{"compound": "NbNaSe3", "space_group": "R-3", "method": "SOGGA11", "remark": "doubtful", "one-third of the trace of the high-frequency dielectric tensor": 9.108, "n_avg (long-wavelength limit, mean over directions)": 3.018}
{"compound": "In3GaAs4", "space_group": "P-3m1", "method": "r2SCAN meta-GGA", "atomic volume [A^3/atom]": 22.2}